ZrCo₆Zn₆ (space group No. 71) was studied in r²SCAN+SOC, where its spin magnetization μ₀M equals 0.65 T.

C17H13ClFNO3 (space group P-1) was studied in r²SCAN+rVV10, where its magnitude of C_Q(Cl) equals 71.5 MHz, its highest zero-field quadrupole resonance frequency of the Cl nuclei equals 35.9 MHz, its V_zz at the F nucleus equals 28.1 ×10²¹ V/m² and its quadrupole asymmetry parameter for fluorine equals 0.15.

Within DFT-r2SCAN, La₃Cu₂Zn₂P₄ (space group No. 164) is found to have a C_abs/V of a small sphere in water (400–700 nm) of 12 μm²/μm³ and a C_abs/V of a small sphere in water (700–1350 nm) of 4.4 μm²/μm³.

HfFe4Sb (space group F-43m) was studied in DFT-r2SCAN, where its nearest-neighbour Fe–Fe distance equals 2.47 Å, its minimum iron–antimony bond distance d_min equals 2.92 Å and its minimum hafnium–iron bond distance d_min equals 2.92 Å.